Computed values

r2SCAN gives tetragonal Ta₄NbCr intermetallic (space group P4/mmm) a shear modulus of elasticity of 62.7 GPa, a modulus of elasticity in tension of 170 GPa, a Poisson's ratio of 0.35, a calculated density of 14.2 g/cc, a B of 194 GPa and a Ranganathan–Ostoja-Starzewski anisotropy index of 0.06.

r2SCAN+U predicts that tetragonal Ag₂MnF₆ (silver manganese fluoride) (space group P4₂/mnm) has a distance to the convex hull of 0.0 meV/atom and a calculated density of 4.86 g/cc.

r2SCAN gives hexagonal Ba₆Sr₂Ag intermetallic (space group P6̄m2) a volume per atom of 59 Å³ per atom.

r2SCAN predicts that monoclinic Ba₂ZnSi (barium zinc silicide) (space group P2₁/m) has a small-sphere absorption in water over the 400–700 nm range of 18 μm²/μm³ and a small-sphere absorption in water over the 700–1350 nm range of 6.0 μm²/μm³.

r2SCAN predicts that tetragonal Fe₂MnGa intermetallic (space group P4/mmm) has an Im ε_inter at ħω = 3 eV of 11 and an Im ε_inter at ħω = 5 eV of 7.3.

r2SCAN predicts that tetragonal Na₂CaTiO₄ (sodium calcium titanium oxide) (space group I4̄2m) has a V_zz(O) of 0.71 ×10²¹ V/m², a (V_xx − V_yy)/V_zz at the O site of 0.04, an absolute value of eQV_zz/h at the oxygen nucleus of 0.437 MHz and an O NQR frequency ν_NQR (highest line) of 0.131 MHz.

HSE06 gives cubic HfRuIrIn intermetallic (space group F4̄3m) a calculated energy gap of 0.0 eV.

r2SCAN predicts that orthorhombic SrMg₂Al intermetallic (space group Cmcm) has an E_f of -0.1 eV/atom.